Task: estimate the r2SCAN+rVV10 result for Ge5SbTe4 (space group I4/mmm).
Answer: band centre from the Fermi level (filled shells, Sb 5p) -3.06 eV, electrons per atom (filled shells, Te 5s) 1.8, band centre from the Fermi level (filled shells, Te 5s) -11.49 eV, electrons per atom (filled shells, Te 5p) 4.1 and band centre from the Fermi level (filled shells, Te 5p) -3.21 eV

Task: estimate the r2SCAN+rVV10 result for trigonal InZrTe$_{2}$ (space group P$\bar{3}$m1, #164).
Answer: band centre from the Fermi level (filled shells, Te 5s) -11.81 eV, electrons per atom (filled shells, Te 5p) 4.4 and band centre from the Fermi level (filled shells, Te 5p) -3.42 eV

Q: What does r2SCAN+rVV10 give for trigonal Ni$_{2}$InTe$_{3}$ (space group P$\bar{3}$m1, #164)?
A: The band centre from the Fermi level (filled shells, Te 5s) is -11.90 eV, the electrons per atom (filled shells, Te 5p) is 4.2 and the band centre from the Fermi level (filled shells, Te 5p) is -3.73 eV.

Q: What does r2SCAN+rVV10 give for BaYTe2 (space group No. 166)?
A: The band centre from the Fermi level (filled shells, Te 5p) is -3.97 eV.

Q: What does r²SCAN give for Sc4Hf2Sn3C3 (space group C2/c)?
A: The band centre from the Fermi level (filled shells, Sn 5p) is -2.63 eV, the electrons per atom (filled shells, C 2p) is 3.4 and the band centre from the Fermi level (filled shells, C 2p) is -2.70 eV.

Q: What does r2SCAN+rVV10 give for rhombohedral MgSnTe$_{2}$ (space group R$\bar{3}$m, #166)?
A: The band centre from the Fermi level (filled shells, Te 5p) is -3.32 eV.

Task: estimate the r2SCAN+rVV10 result for monoclinic Ba$_{2}$YTe$_{3}$ (space group C2/m, #12).
Answer: band centre from the Fermi level (filled shells, Te 5p) -3.70 eV

Q: What does r2SCAN+rVV10 give for rhombohedral AgBiTe$_{2}$ (space group R$\bar{3}$m, #166)?
A: The band centre from the Fermi level (filled shells, Te 5s) is -11.22 eV, the electrons per atom (filled shells, Te 5p) is 4.5 and the band centre from the Fermi level (filled shells, Te 5p) is -2.83 eV.

Task: estimate the r2SCAN+rVV10 result for tetragonal Sn$_{2}$BiTe (space group I4$_{1}$/amd, #141).
Answer: band centre from the Fermi level (filled shells, Bi 6p) -2.78 eV, electrons per atom (filled shells, Te 5s) 1.8, band centre from the Fermi level (filled shells, Te 5s) -11.56 eV, electrons per atom (filled shells, Te 5p) 4.2 and band centre from the Fermi level (filled shells, Te 5p) -3.13 eV

Task: estimate the r²SCAN result for orthorhombic CsNiHfS$_{3}$ (space group Cmcm, #63).
Answer: band centre from the Fermi level (filled shells, S 3p) -3.91 eV

Q: What does r2SCAN+rVV10 give for monoclinic La$_{5}$AsTe$_{5}$ (space group C2/m, #12)?
A: The band centre from the Fermi level (filled shells, As 4p) is -2.62 eV, the electrons per atom (filled shells, Te 5s) is 1.6, the band centre from the Fermi level (filled shells, Te 5s) is -11.59 eV, the electrons per atom (filled shells, Te 5p) is 4.4 and the band centre from the Fermi level (filled shells, Te 5p) is -3.26 eV.

Task: estimate the r2SCAN+rVV10 result for rhombohedral AgIn$_{12}$Bi$_{6}$ (space group R$\bar{3}$, #148).
Answer: band centre from the Fermi level (filled shells, Bi 6s) -10.71 eV, electrons per atom (filled shells, Bi 6p) 3.2 and band centre from the Fermi level (filled shells, Bi 6p) -2.66 eV

Task: estimate the r2SCAN+U result for triclinic KNp$_{2}$Cl$_{8}$ (space group P$\bar{1}$, #2).
Answer: band centre from the Fermi level (filled shells, Cl 3p) -2.74 eV

Q: What does r²SCAN give for tetragonal ZrSiAs (space group P4/nmm, #129)?
A: The band centre from the Fermi level (filled shells, As 4p) is -2.55 eV.

Q: What does r2SCAN+rVV10 give for rhombohedral TlReCl$_{6}$ (space group R$\bar{3}$, #148)?
A: The band centre from the Fermi level (filled shells, Cl 3p) is -2.94 eV.

Task: estimate the r2SCAN+rVV10 result for monoclinic K$_{3}$Ce$_{2}$VS$_{6}$ (space group C2/m, #12).
Answer: band centre from the Fermi level (filled shells, V 3d) -1.31 eV, electrons per atom (filled shells, S 3p) 4.8 and band centre from the Fermi level (filled shells, S 3p) -2.93 eV